{"formula": "Sn4Ge3", "sg": "C2/m", "case": "(001) surface, 6.1 Å film", "xc": "DFT (PBEsol)", "mean distance to the nearest neighbour [Å]": 2.794, "distance between the film's outermost nuclei [Å]": 3.775, "shortest distance between two atoms [Å]": 2.757}
{"formula": "rhombohedral SnZnS2", "sg": "R-3m", "case": "N substitutional on S (N_S) (next to 3 Zn), 1 in 16", "xc": "rev-vdW-DF2", "lattice constant a [Å]": 3.812, "lattice constant c [Å]": 44.41, "mean distance from the doped site to its 3 nearest neighbours [Å]": 1.922, "change in volume per atom [%]": -6.568}
{"formula": "orthorhombic Ti2S3O", "sg": "Amm2", "xc": "DFT (PBEsol)", "remark": "doubtful: the cell and its end members may not have kept one structure", "energy of mixing from TiO2 and TiS2 in the P42/mnm structure [meV/atom]": 33.60}
{"formula": "Cd2As2O7 (cadmium diarsenate)", "case": "slab model of the (110) surface, about 11 Å thick, with S for the outermost O", "xc": "DFT (PBEsol)", "ionization potential [eV]": 6.83}